Simulation summary

Task: estimate the r2SCAN+SOC result for a neutral Hf-on-Zr antisite in Y2HfZrN4 in P2/m (64-atom cell, from the pure elements) (remark: doubtful: it includes the strain energy of another functional's geometry).
Answer: formation enthalpy -0.01 eV

Q: What does DFT-PBEsol give for a neutral Hf-on-Ta antisite defect (Hf_{Ta}) in Ta₄ZrHf in F4̄3m (24-atom cell, chemical potentials of the pure elements)?
A: The formation enthalpy is 0.55 eV.

Task: estimate the SevenNet-0 (machine-learned potential) result for a neutral Y-on-Pd antisite defect (Y_{Pd}) in Ga₂PdY in Cmcm (32-atom cell, chemical potentials of the pure elements).
Answer: formation enthalpy 2.11 eV

Q: What does AM05 give for a neutral Sn-on-Mg antisite defect (Sn_{Mg}) (next to 12 Mg) in SnYMg₁₄ in P6̄m2 (32-atom cell, chemical potentials of the pure elements) (remark: doubtful: it includes the strain energy of another functional's geometry)?
A: The formation enthalpy is -0.35 eV.

Task: estimate the hybrid DFT (HSE06) result for a neutral Mo-on-Te antisite defect (Mo_{Te}) (site 1 of 2) in Mo₃ZrS₆Te₂ in P3m1 (36-atom cell, chemical potentials of the pure elements) (remark: doubtful: it includes the strain energy of another functional's geometry).
Answer: formation enthalpy 4.12 eV

Task: estimate the r2SCAN+SOC result for a neutral Cu vacancy (V_{Cu}) in CuRuSrO₅ in C2/c (32-atom cell, chemical potentials of the pure elements) (remark: doubtful: it includes the strain energy of another functional's geometry).
Answer: formation enthalpy 2.27 eV

Q: What does DFT-PBEsol give for a neutral N vacancy in antiperovskite La3InN in Pm-3m (40-atom cell, from the pure elements) (remark: doubtful)?
A: The formation enthalpy is 3.75 eV.

Task: estimate the vdW-DF result for a neutral Pt-on-Pd antisite in PtPdIn in C2/m (36-atom cell, from the pure elements) (remark: doubtful: it includes the strain energy of another functional's geometry).
Answer: formation enthalpy 0.19 eV

Task: estimate the hybrid DFT (HSE06) result for a neutral Zr vacancy (site 3 of 4) in Zr4VC2N3 in Imm2 (30-atom cell, from the pure elements) (remark: doubtful: it includes the strain energy of another functional's geometry).
Answer: formation enthalpy 4.13 eV

Task: estimate the DFT-PBEsol result for a neutral In vacancy (V_{In}) (site 1 of 2) in Al₂In₃N₅ in R3̄m (40-atom cell, chemical potentials of the pure elements) (remark: doubtful).
Answer: formation enthalpy 3.98 eV

Q: What does hybrid DFT (HSE06) give for a neutral Cl vacancy (V_{Cl}) in RhNiKCl₆ in P312 (27-atom cell, chemical potentials of the pure elements) (remark: doubtful: it includes the strain energy of another functional's geometry)?
A: The formation enthalpy is 2.11 eV.

Task: estimate the DFT (r2SCAN) result for a neutral Cd vacancy (V_{Cd}) (site 1 of 4) in Hg₂Cd₄S₃Te₃ in P1 (24-atom cell, chemical potentials of the pure elements) (remark: doubtful).
Answer: formation enthalpy 2.77 eV

Task: estimate the DFT (LDA) result for a neutral Y vacancy (V_{Y}) in Cu₃ScY₂ in P4/mmm (24-atom cell, chemical potentials of the pure elements) (remark: doubtful: it includes the strain energy of another functional's geometry).
Answer: formation enthalpy 2.28 eV

Task: estimate the DFT (r2SCAN) result for a neutral Al-on-Co antisite defect (Al_{Co}) in Al₈Co₄Sc in I4/mmm (26-atom cell, chemical potentials of the pure elements).
Answer: formation enthalpy 0.71 eV

Task: estimate the DFT (r2SCAN) result for a neutral W-on-Nb antisite defect (W_{Nb}) in W₄Nb₃ in R3 (Nb-rich case, periodic cell with 35 atoms).
Answer: formation enthalpy -0.01 eV

Q: What does WC give for a neutral Pt vacancy (V_{Pt}) (8-fold site) in Pt₃Mg₅ in P1̄ (Pt-rich case, periodic cell with 32 atoms) (remark: doubtful: it includes the strain energy of another functional's geometry)?
A: The formation enthalpy is 1.79 eV.